{"formula": "ZnInGaO4 (indium gallium zinc oxide)", "sg": "#160", "case": "Er-on-Ga substitution (ErGa), ordered model, neutral, 1e20 defects/cm³, averaged over directions", "xc": "HSE06 (partly with r2SCAN force constants) + T-matrix and Boltzmann transport", "remark": "the same calculation in r2SCAN missed its lab check; the real, disordered material conducts heat much less well; probably a little high, from the phonon mesh", "reduction in lattice thermal conductivity at 300 K [%]": 19, "1/κ_defective − 1/κ_pristine at 300 K [m K/kW]": 9.0}
{"formula": "4H-silicon carbide", "case": "H-on-C substitution (HC), 4H polytype, quasi-cubic (k) C site, charge +1, H relaxed off the site, no free-carrier scattering, 1e20 defects/cm³, averaged over directions", "xc": "PBEsol (partly with r2SCAN force constants) + T-matrix and Boltzmann transport", "remark": "the same calculation in r2SCAN missed its lab check on dopants that give free carriers; the defect's scattering is probably a little low; from a small supercell, whose images affect the defect strongly; rough, as an atom is too loosely held to be harmonic", "reduction in lattice thermal conductivity at 300 K [%]": 72, "1/κ_defective − 1/κ_pristine at 300 K [m K/kW]": 6.1}
{"formula": "α-Al2O3", "sg": "R-3c", "case": "Rh on Al's site, neutral, 1e20 defects/cm³, averaged over directions", "xc": "HSE06 (partly with r2SCAN force constants) + T-matrix and Boltzmann transport", "remark": "the same calculation in r2SCAN missed its lab check", "reduction in lattice thermal conductivity at 300 K [%]": 19, "1/κ_defective − 1/κ_pristine at 300 K [m K/kW]": 6.2}
{"formula": "GaN (gallium nitride)", "case": "Cu-on-Ga substitution (CuGa), charge -1, 1 unpaired electron, no free-carrier scattering, 1e20 defects/cm³, averaged over directions", "xc": "r2SCAN + T-matrix and Boltzmann transport", "remark": "this method missed its lab check on dopants that give free carriers; the defect's scattering is probably a little low; leaves out scattering by the defect's spin or reorientation", "reduction in lattice thermal conductivity at 300 K [%]": 69, "1/κ_defective − 1/κ_pristine at 300 K [m K/kW]": 9.4}
{"formula": "beta-gallium(III) oxide", "sg": "#12", "case": "V_O, threefold (two tetrahedral Ga neighbors) O site, charge +2, no free-carrier scattering, 1e20 defects/cm³, averaged over directions", "xc": "PBEsol (partly with r2SCAN force constants) + T-matrix and Boltzmann transport", "remark": "the same calculation in r2SCAN missed its lab check on dopants that give free carriers; the defect's scattering is probably a little low; probably a little high, from the phonon mesh; a lower structure may have been missed; this charge state may not be the stable one", "reduction in lattice thermal conductivity at 300 K [%]": 26, "1/κ_defective − 1/κ_pristine at 300 K [m K/kW]": 21}
{"formula": "Ge (germanium)", "case": "substitutional O (OGe), charge -2, O relaxed off the site, like an interstitial beside a vacancy, no free-carrier scattering, 1e20 defects/cm³", "xc": "PBEsol (partly with r2SCAN force constants) + T-matrix and Boltzmann transport", "remark": "the same calculation in r2SCAN missed its lab check on dopants that give free carriers; rough, as its electronic state depends on the k-points; the host's gap nearly or wholly closes in this functional; rough, as it relaxed to another structure than r2SCAN's; that move may be an artifact of one k-point; rough, as its distortion may be an artifact of one k-point", "reduction in lattice thermal conductivity at 300 K [%]": 65, "1/κ_defective − 1/κ_pristine at 300 K [m K/kW]": 38}
{"formula": "beta-silicon nitride", "case": "Sb-on-Si substitution (SbSi), charge -1, Sb relaxed off the site, like an interstitial beside a vacancy, no free-carrier scattering, 1e20 defects/cm³, averaged over directions", "xc": "HSE06 (partly with r2SCAN force constants) + T-matrix and Boltzmann transport", "remark": "the same calculation in r2SCAN missed its lab check on dopants that give free carriers; the defect's scattering is probably a little low; this method makes the pure crystal's conductivity far too high; a defect's relative effect may be much too large", "reduction in lattice thermal conductivity at 300 K [%]": 69}
{"formula": "ZnO (zinc oxide)", "case": "Sb-on-Zn substitution (SbZn), charge +1, no free-carrier scattering, 1e20 defects/cm³, averaged over directions", "xc": "r2SCAN + T-matrix and Boltzmann transport", "remark": "this method missed its lab check on dopants that give free carriers; the defect's scattering is probably a little low", "reduction in lattice thermal conductivity at 300 K [%]": 54, "1/κ_defective − 1/κ_pristine at 300 K [m K/kW]": 24}
{"formula": "ZnSe (zinc selenide)", "case": "Be-on-Zn substitution (BeZn), neutral, 1e20 defects/cm³", "xc": "HSE06 (partly with r2SCAN force constants) + T-matrix and Boltzmann transport", "remark": "the same calculation in r2SCAN missed its lab check; a lower structure may have been missed; this charge state may not be the stable one", "reduction in lattice thermal conductivity at 300 K [%]": 15, "1/κ_defective − 1/κ_pristine at 300 K [m K/kW]": 10}
{"formula": "MgO (magnesium oxide)", "case": "interstitial Zn (Zn(i)), charge +2, no free-carrier scattering, 1e20 defects/cm³", "xc": "r2SCAN + T-matrix and Boltzmann transport", "remark": "this method missed its lab check on dopants that give free carriers; the defect's scattering is probably a little low", "reduction in lattice thermal conductivity at 300 K [%]": 41, "1/κ_defective − 1/κ_pristine at 300 K [m K/kW]": 13}
{"formula": "cubic aluminum phosphide", "case": "interstitial Si (Si(i)), charge +2, no free-carrier scattering, 1e20 defects/cm³", "xc": "PBEsol (partly with r2SCAN force constants) + T-matrix and Boltzmann transport", "remark": "the same calculation in r2SCAN missed its lab check on dopants that give free carriers; the defect's scattering is probably a little low", "reduction in lattice thermal conductivity at 300 K [%]": 58, "1/κ_defective − 1/κ_pristine at 300 K [m K/kW]": 17}
{"formula": "cubic boron arsenide", "sg": "#216", "case": "interstitial Ni (Ni(i)), neutral, 1e20 defects/cm³", "xc": "PBEsol (partly with r2SCAN force constants) + T-matrix and Boltzmann transport", "remark": "the same calculation in r2SCAN missed its lab check", "reduction in lattice thermal conductivity at 300 K [%]": 83, "1/κ_defective − 1/κ_pristine at 300 K [m K/kW]": 4.0}
{"formula": "zinc-blende boron nitride", "case": "interstitial F (F(i)), charge -1, no free-carrier scattering, 1e20 defects/cm³", "xc": "PBEsol (partly with r2SCAN force constants) + T-matrix and Boltzmann transport", "remark": "the same calculation in r2SCAN missed its lab check on dopants that give free carriers; the defect's scattering is probably a little low", "reduction in lattice thermal conductivity at 300 K [%]": 58, "1/κ_defective − 1/κ_pristine at 300 K [m K/kW]": 1.6}
{"formula": "wurtzite InN", "sg": "P63mc", "case": "Ge on In's site, charge +1, no free-carrier scattering, 1e20 defects/cm³, averaged over directions", "xc": "PBEsol (partly with r2SCAN force constants) + T-matrix and Boltzmann transport", "remark": "the same calculation in r2SCAN missed its lab check on dopants that give free carriers; the defect's scattering is probably a little low; the host's gap nearly or wholly closes in this functional", "reduction in lattice thermal conductivity at 300 K [%]": 40, "1/κ_defective − 1/κ_pristine at 300 K [m K/kW]": 6.0}
{"formula": "wurtzite BeO", "sg": "P63mc", "case": "Cl on O's site, charge +1, no free-carrier scattering, 1e20 defects/cm³, averaged over directions", "xc": "r2SCAN + T-matrix and Boltzmann transport", "remark": "this method missed its lab check on dopants that give free carriers; the defect's scattering is probably a little low", "reduction in lattice thermal conductivity at 300 K [%]": 45, "1/κ_defective − 1/κ_pristine at 300 K [m K/kW]": 2.3}
{"formula": "Si (silicon)", "case": "interstitial Au (Au(i)), charge +1, no free-carrier scattering, 1e20 defects/cm³", "xc": "PBEsol (partly with r2SCAN force constants) + T-matrix and Boltzmann transport", "remark": "the same calculation in r2SCAN missed its lab check on dopants that give free carriers; from a small supercell, whose images affect the defect strongly; rough, as an atom is too loosely held to be harmonic", "reduction in lattice thermal conductivity at 300 K [%]": 67, "1/κ_defective − 1/κ_pristine at 300 K [m K/kW]": 15}